First-principles data

Within DFT-r2SCAN, ZrB (zirconium monoboride) in R-3m, no. 166 is found to have a λ⟨ω²⟩ (r2SCAN, with any SOC correction) of 242 meV² and an ω_ln of 24.0 meV.

Zn4Rh3 in R-3, no. 148 was studied in DFT-r2SCAN, where its λ⟨ω²⟩ (r2SCAN, with any SOC correction) equals 49 meV² and its ω_ln equals 14.0 meV.

Within DFT-r2SCAN, Y3As2Se in Immm is found to have a λ⟨ω²⟩ (r2SCAN, with any SOC correction) of 87 meV² and an ω_log (r2SCAN, with any SOC correction) of 18.6 meV.

Zr2Ge in I4/mcm, no. 140 was studied in DFT-r2SCAN, where its λ⟨ω²⟩ (r2SCAN, with any SOC correction) equals 104 meV² and its ω_log (r2SCAN, with any SOC correction) equals 19.0 meV.

RhRbP in P4/nmm, no. 129 was studied in DFT-r2SCAN, where its λ⟨ω²⟩ (r2SCAN, with any SOC correction) equals 160 meV² and its ω_ln equals 18.6 meV.

Ga8Cu3Ca3 in Immm, no. 71 was studied in DFT-r2SCAN, where its λ⟨ω²⟩ (r2SCAN, with any SOC correction) equals 89 meV² and its ω_ln equals 13.9 meV.

Within Eliashberg theory (on r2SCAN's linear response, with PBEsol's spin-orbit correction), HfSc3Si8 in Pmm2, no. 25 is found to have a λ⟨ω²⟩ (r2SCAN, with any SOC correction) of 309 meV² and an ω_log (r2SCAN, with any SOC correction) of 26.0 meV.

Within Eliashberg theory (on r2SCAN's linear response, with PBEsol's spin-orbit correction), Nb3Te4S2 in C2/m, no. 12 is found to have a λ⟨ω²⟩ (r2SCAN, with any SOC correction) of 110 meV² and an ω_log (r2SCAN, with any SOC correction) of 10.6 meV.